DFT results

When the reaction Hf* + 4 F* + CH4(g) → Hf vacancy + HfF3(CH3)(g) + HF(g) at a top Hf atom (originally bonded to 6 F) on HfF4 in the amorphous phase (surface area of 1.39 nm² per cell) is calculated with ωB97M-V//r2SCAN+rVV10 (remark: r2SCAN+rVV10 missed its lab check on which materials etch; one site of one small amorphous model), the ΔE_rxn per atom removed (overall reaction) is 5.26 eV.
We ran RPBE//r2SCAN+rVV10 on the reaction Ga* + 3 F* + Al(CH3)3(g) → GaF2(CH3)(g) + AlF(CH3)2(g) at the added Ga atom (originally bonded to 6 F) on GaF3(01-12) with one added GaF3 unit (surface area of 2.01 nm² per cell) (remark: r2SCAN+rVV10 missed its lab check on which materials etch) and found that its ΔE_rxn per atom removed (overall reaction) is -0.62 eV.
When the reaction Zr* + 4 F* + 2 HBr(g) → Zr vacancy + ZrF2Br2(g) + 2 HF(g) at a top Zr atom (originally bonded to 6 F) on beta-ZrF4 (-111) (surface area of 1.80 nm² per cell) is calculated with HSE06-D3(BJ)//r2SCAN+rVV10 (remark: r2SCAN+rVV10 missed its lab check on which materials etch), the ΔE_rxn per atom removed (overall reaction) is 2.66 eV.
We ran r2SCAN+rVV10 on the reaction Al* + 3 F* + 2 CH4(g) → Al vacancy + AlF(CH3)2(g) + 2 HF(g) at a top Al atom (originally bonded to 4 F and 2 O) on AlOF in the amorphous phase (after surface restructuring, in a cell of 1.39 nm²) (remark: this method missed its lab check on which materials etch; one site of one small amorphous model) and found that its ΔE_rxn per atom removed (overall reaction) is 9.39 eV.
We ran ωB97M-V//r2SCAN+rVV10 on the etch reaction ZrF4(s) + 4 HI(g) → ZrI4(g) + 4 HF(g) of solid ZrF4 (C2/c) (remark: only r2SCAN+rVV10 has a lab check's verdict) and found that its ΔE_rxn per atom removed (overall reaction) is 4.00 eV.
We ran r2SCAN+rVV10 on the reaction Hf* + 4 Cl* + 3 CH3OH(g) → Hf vacancy + HfCl(OCH3)3(g) + 3 HCl(g) at a top Hf atom (originally bonded to 4 O and 3 Cl) on chlorinated m-HfO2(-111) with 9.2 Cl/nm² (surface area of 1.31 nm² per cell) (remark: this method missed its lab check on which materials etch; includes the strain of a crowded layer; may include a rearrangement of the surface) and found that its ΔE_rxn per atom removed (overall reaction) is 2.13 eV.
When the reaction Ga* + 3 F* + H2(g) → Ga vacancy + GaHF2(g) + HF(g) at a top Ga atom (originally bonded to 3 F and 2 O) on surface-fluorinated β-Ga2O3(010), 11.6 F nm⁻² (surface area of 1.37 nm² per cell) is calculated with r2SCAN+rVV10 (remark: this method missed its lab check on which materials etch; the surface is metastable, as it has a lower form), the ΔE_rxn per atom removed (overall reaction) is 5.29 eV.
We ran ωB97M-V//r2SCAN+rVV10 on the etch reaction LaF3(s) + 2 H2(g) → LaH2F(g) + 2 HF(g) of bulk LaF3 (P-3c1) (remark: only r2SCAN+rVV10 has a lab check's verdict) and found that its ΔE_rxn per atom removed (overall reaction) is 9.59 eV.
When the reaction Ti* + 4 F* + 3 Al(CH3)3(g) → Ti vacancy + TiF(CH3)3(g) + 3 AlF(CH3)2(g) at a top Ti atom (originally bonded to 4 O and 2 F) on fluorinated anatase TiO2(101), with 10.3 F per nm² (1.16 nm² cell) is calculated with ωB97M-V//r2SCAN+rVV10 (remark: r2SCAN+rVV10 missed its lab check on which materials etch), the ΔE_rxn per atom removed (overall reaction) is 3.73 eV.
We ran RPBE//r2SCAN+rVV10 on the reaction Zn* + 2 F* + H2(g) → Zn vacancy + ZnHF(g) + HF(g) at a top Zn atom (originally bonded to 5 F) on (110)-oriented ZnF2 surface (surface area of 1.65 nm² per cell) (remark: r2SCAN+rVV10 missed its lab check on which materials etch) and found that its ΔE_rxn per atom removed (overall reaction) is 2.00 eV.
We ran r2SCAN+rVV10 on the reaction Sc* + 3 F* + CH3OH(g) → Sc vacancy + ScF2(OCH3)(g) + HF(g) at a top Sc atom (originally bonded to 5 F) on ScF3(100) at its fivefold site (1.62 nm² cell) (remark: this method missed its lab check on which materials etch; the vacancy's form may be peculiar to r2SCAN+rVV10) and found that its ΔE_rxn per atom removed (overall reaction) is 5.91 eV.
We ran ωB97M-V//r2SCAN+rVV10 on the reaction Ni* + 2 Cl* + HNMe2(g) → Ni vacancy + NiCl(NMe2)(g) + HCl(g) at a top Ni atom (originally bonded to 5 Cl) on NiCl2(10-14) (1.44 nm² cell) (remark: r2SCAN+rVV10 missed its lab check on which materials etch) and found that its ΔE_rxn per atom removed (overall reaction) is 4.31 eV.
We ran r2SCAN+rVV10 on the reaction Al* + 3 F* + 2 Zn(C2H5)2(g) → Al vacancy + AlF(C2H5)2(g) + 2 ZnF(C2H5)(g) at a top Al atom (originally bonded to 3 F and 3 O) on α-Al2O3(0001) slab with a fluorinated surface holding 10.2 F per nm² (after surface restructuring, in a cell of 1.37 nm²) (remark: this method missed its lab check on which materials etch; the starting site has a lower form; the surface has many rebuilt forms, and lower ones may exist) and found that its ΔE_rxn per atom removed (overall reaction) is 6.10 eV.
When the etch reaction MgO(s) + 2 CF3COOH(g) → Mg(CF3COO)2(g) + H2O(g) of solid MgO (Fm-3m) is calculated with RPBE//r2SCAN+rVV10 (remark: only r2SCAN+rVV10 has a lab check's verdict), the ΔE_rxn per atom removed (overall reaction) is 0.25 eV.
We ran RPBE//r2SCAN+rVV10 on the reaction Ir* + 2 HCl(g) + 2 PMe3(g) → IrCl2(PMe3)2(g) + H2(g) at the added Ir atom (originally bonded to 3 Ir) on Ir(111) with an adatom (1.59 nm² cell) (remark: not checked against measurements; its electronic state is in doubt) and found that its ΔE_rxn per atom removed (overall reaction) is -2.51 eV.
When the reaction Hf* + 4 F* + 3 Hacac(g) → Hf vacancy + HfF(acac)3(g) + 3 HF(g) at a top Hf atom (originally bonded to already come out onto the surface, 6.3 Å from its site, and has 6 F) on fluorinated (-111) facet of m-HfO2 carrying 18.3 F per square nanometre (after surface restructuring, in a cell of 1.31 nm²) is calculated with rev-vdW-DF2//r2SCAN+rVV10 (remark: r2SCAN+rVV10 missed its lab check on which materials etch; the surface has many rebuilt forms, and lower ones may exist; the surface is metastable, as it has a lower form), the ΔE_rxn per atom removed (overall reaction) is 2.26 eV.